The reaction Hf(NMe2)4 → C8H23HfN4* + H* (by C-H scission; Hf(NMe2)4 = tetrakis(dimethylamido)hafnium) at a full inhibitor layer of (dimethylamino)trimethylsilane (bound by SiMe3(NMe2) → SiC5H14N* + ½ H2; 2.0 per nm²) on bare (110) face of tungsten (1.48 nm² cell, gas at 10 Pa) was studied in transition-state theory on optB88-vdW//r2SCAN+rVV10 (remark: not checked against measurements; an unconfirmed saddle; assumes that the H is carried off; the inhibitors move aside, over an unknown barrier; with estimated vibrations), where its log10 of the net rate per site in s⁻¹, ignoring competing reactions (150 °C) equals -6.9, its log10 of the net rate per site in s⁻¹, ignoring competing reactions (250 °C) equals -6.9 and its log10 of the net rate per site in s⁻¹, ignoring competing reactions (350 °C) equals -6.8.
The reaction O-H* + HfCpCl3 → O-Hf(C5H5)Cl2* + HCl (HfCpCl3 = trichloro(cyclopentadienyl)hafnium) at a full inhibitor layer of acetic acid (bound by AcOH + OH* → C2H3O2* + H2O; 3.4 per nm²) on amorphous SiO2 with 4.1 OH per nm² (1.45 nm² cell, gas at 10 Pa) was studied in transition-state theory on HSE06-D3(BJ)//r2SCAN+rVV10 (remark: not checked against measurements; an unconfirmed saddle; one patch of a glass that a learned potential made; the separated products may be too high; the slab has a lower form; with estimated vibrations), where its log10 of the net rate per site in s⁻¹, ignoring competing reactions (150 °C) equals -11.1, its log10 of the net rate per site in s⁻¹, ignoring competing reactions (250 °C) equals -9.4 and its log10 of the net rate per site in s⁻¹, ignoring competing reactions (350 °C) equals -8.3.
The reaction MoCl5 → MoCl4* + Cl* at a full inhibitor layer of imidazole (bound by imidazole → C3H3N2* + ½ H2; 5.9 per nm²), less one molecule per cell, on bare (110) face of molybdenum (1.54 nm² cell, gas at 10 Pa) was studied in transition-state theory on rev-vdW-DF2//r2SCAN+rVV10 (remark: not checked against measurements; each molecule is taken to wait as the bound ion; the adsorbed precursor is ionized, so this holds only at about one per cell; the product can fall back, so it assumes a further step that takes 1 s; with estimated vibrations), where its log10 of the net rate per site in s⁻¹, ignoring competing reactions (250 °C) equals -2.6, its log10 of the net rate per site in s⁻¹, ignoring competing reactions (400 °C) equals -2.3 and its log10 of the net rate per site in s⁻¹, ignoring competing reactions (550 °C) equals -2.1.
Within transition-state theory on rev-vdW-DF2//r2SCAN+rVV10, the reaction C3H7Cl2OSi* + H2O → C3H8Cl2OSi + OH* at a full inhibitor layer of trichloro(propyl)silane (bound by Si(nPr)Cl3 + H* → SiC3H7Cl2* + HCl; 2.5 per nm²) on amorphous HfO2 with 6.7 OH/nm² (1.19 nm² cell, gas at 10 Pa) (remark: r2SCAN+rVV10 missed its lab check on layers' densities and losses; one patch of a glass that a learned potential made; the loss may only thin the layer) is found to have a log10 of the net rate per site in s⁻¹, ignoring competing reactions (150 °C) of -3.2, a log10 of the net rate per site in s⁻¹, ignoring competing reactions (250 °C) of -2.5, a log10 of the net rate per site in s⁻¹, ignoring competing reactions (350 °C) of -2.0 and a log10 of the net rate per site in s⁻¹, ignoring competing reactions (450 °C) of -1.7.
The reaction [C4H10O3P]H* + Ru(EtCp)2 → [C4H10O3P]Ru(EtCp)* + EtCpH (Ru(EtCp)2 = bis(ethylcyclopentadienyl)ruthenium) at a full inhibitor layer of butylphosphonic acid (bound by BuPO3H2 + OH* → PC4H10O3* + H2O; 4.5 per nm²) on m-ZrO2(-111) hydroxylated with 4.5 bridging OH nm⁻² (1.33 nm² cell, gas at 10 Pa) was studied in transition-state theory on r2SCAN+rVV10 (remark: not checked against measurements; the reference layer relaxed to a lower form; with estimated vibrations), where its log10 of the net rate per site in s⁻¹, ignoring competing reactions (150 °C) equals -28.4, its log10 of the net rate per site in s⁻¹, ignoring competing reactions (250 °C) equals -23.3 and its log10 of the net rate per site in s⁻¹, ignoring competing reactions (350 °C) equals -19.9.
The reaction AlH3(NMe3) → AlH3* + NMe3 (AlH3(NMe3) = trihydrido(trimethylamine)aluminium) on amorphous Si3N4 with 4.3 NH2 and 4.3 NH per nm² (1.16 nm² cell, gas at 10 Pa) was studied in transition-state theory on optB88-vdW//r2SCAN+rVV10 (remark: r2SCAN+rVV10 missed its lab check on sticking probabilities; its edge-sharing tetrahedra may be unusually reactive; one patch of a glass that a learned potential made; the saddle may be that of another motion; the slab has a lower form), where its log10 of the net rate per site in s⁻¹, ignoring competing reactions (150 °C) equals 4.4, its log10 of the net rate per site in s⁻¹, ignoring competing reactions (250 °C) equals 4.4, its log10 of the net rate per site in s⁻¹, ignoring competing reactions (350 °C) equals 4.3 and its log10 of the net rate per site in s⁻¹, ignoring competing reactions (450 °C) equals 4.3.
The reaction Ru(chd)(CO)3 → Ru(chd)(CO)2* + CO* (Ru(chd)(CO)3 = tricarbonyl(1,3-cyclohexadiene)ruthenium) at a full inhibitor layer of butylphosphonic acid (bound by BuPO3H2 → PC4H10O3* + ½ H2; 5.6 per nm²) on bare TiN(100) slab (1.78 nm² cell, gas at 10 Pa) was studied in transition-state theory on rev-vdW-DF2//r2SCAN+rVV10 (remark: not checked against measurements; a surface atom is drawn up, over an unknown barrier; from a constrained structure, not a true saddle; its electronic state is in doubt; the final products' energy is unknown; with estimated vibrations), where its log10 of the net rate per site in s⁻¹, ignoring competing reactions (150 °C) equals -107.8, its log10 of the net rate per site in s⁻¹, ignoring competing reactions (250 °C) equals -87.7 and its log10 of the net rate per site in s⁻¹, ignoring competing reactions (350 °C) equals -74.1.
Within transition-state theory on HSE06-D3(BJ)//r2SCAN+rVV10, the reaction O-H* + Ru(tmm)(CO)3 → O-Ru(CO)3(tmm·H)* (Ru(tmm)(CO)3 = tricarbonyl(trimethylenemethane)ruthenium) at a full inhibitor layer of butanethiol (bound by BuSH + OH* → C4H9S* + H2O; 5.2 per nm²), less one molecule per cell, on amorphous InGaZnO4 with 6.9 OH/nm² (1.16 nm² cell, gas at 10 Pa) (remark: not checked against measurements; a higher saddle may lie on the way; from a constrained structure, not a true saddle; one patch of a glass that a learned potential made; the product can fall back, so it assumes a further step that takes 1 s; the slab has a lower form; with estimated vibrations) is found to have a log10 of the net rate per site in s⁻¹, ignoring competing reactions (150 °C) of -41.0, a log10 of the net rate per site in s⁻¹, ignoring competing reactions (250 °C) of -35.8 and a log10 of the net rate per site in s⁻¹, ignoring competing reactions (350 °C) of -32.2.